compound  symmetry  method  result
ZnLa2N2  I4/mmm  PBEsol  c33 188.4 GPa; c44 64.62 GPa; intraband plasma frequency ωp (isotropic average) 4.556 eV; Drude plasma frequency for light polarized in the basal plane 3.774 eV; ωp ∥ c 5.812 eV; directionally averaged resistivity–mean free path product 15.12 10⁻¹⁶ Ω m²
ZrTi2Se6  P-3m1  rVV10  c33 47.39 GPa; c44 13.09 GPa; VRH Poisson's ratio 0.246
Cr4Zn  I4/m  PBEsol  c33 387.2 GPa; c44 83.50 GPa; VRH Poisson's ratio 0.342; longitudinal wave velocity of the polycrystalline aggregate 6.649 km s⁻¹; S-wave velocity of the polycrystalline material 3.261 km s⁻¹; Debye temperature from elastic constants 482.1 K
CoAuSn  I4/mmm  PBEsol  c33 245.9 GPa; c44 12.09 GPa; VRH Poisson's ratio 0.395
Y2TiNbGe2  P-4m2  PBEsol  c33 176.2 GPa; c44 60.54 GPa; max. atomic spin moment ms 0.132 μ_B; intraband plasma frequency ωp (isotropic average) 2.744 eV; Drude plasma frequency for light polarized in the basal plane 3.069 eV; ωp ∥ c 1.938 eV
Ba2AgAuSb2  P-6m2  PBEsol  c33 56.66 GPa; c44 26.49 GPa; VRH Poisson's ratio 0.249; longitudinal wave velocity of the polycrystalline aggregate 3.410 km s⁻¹; S-wave velocity of the polycrystalline material 1.970 km s⁻¹; Debye temperature from elastic constants 209.2 K
Ni6SnSb  P-6m2  PBEsol  c33 322.7 GPa; c44 58.41 GPa; VRH Poisson's ratio 0.330; longitudinal wave velocity of the polycrystalline aggregate 5.415 km s⁻¹; S-wave velocity of the polycrystalline material 2.729 km s⁻¹; Debye temperature from elastic constants 393.4 K
CaAg2In  P4/mmm  GAM  c33 42.59 GPa; c44 31.22 GPa; VRH Poisson's ratio 0.283; longitudinal wave velocity of the polycrystalline aggregate 3.150 km s⁻¹; S-wave velocity of the polycrystalline material 1.732 km s⁻¹; Debye temperature from elastic constants 197.8 K
Ag2BaGeCl6  R3  PBEsol  c33 33.89 GPa; c44 6.11 GPa; VRH Poisson's ratio 0.423; longitudinal wave velocity of the polycrystalline aggregate 2.987 km s⁻¹; S-wave velocity of the polycrystalline material 1.091 km s⁻¹; Debye temperature from elastic constants 123.9 K
RbLiTeF6  P312  PBEsol+D3  c33 38.14 GPa; c44 16.76 GPa; VRH Poisson's ratio 0.383; longitudinal wave velocity of the polycrystalline aggregate 3.494 km s⁻¹; S-wave velocity of the polycrystalline material 1.521 km s⁻¹; Debye temperature from elastic constants 197.1 K
BaCaZn2Ge2  P-3m1  PBEsol  c33 47.08 GPa; c44 38.63 GPa; VRH Poisson's ratio 0.211; longitudinal wave velocity of the polycrystalline aggregate 4.216 km s⁻¹; S-wave velocity of the polycrystalline material 2.550 km s⁻¹; Debye temperature from elastic constants 293.0 K
TaZr2CN2  I4mm  PBEsol  c33 615.8 GPa; c44 135.5 GPa; intraband plasma frequency ωp (isotropic average) 6.798 eV; Drude plasma frequency for light polarized in the basal plane 7.793 eV; ωp ∥ c 4.144 eV; directionally averaged resistivity–mean free path product 9.282 10⁻¹⁶ Ω m²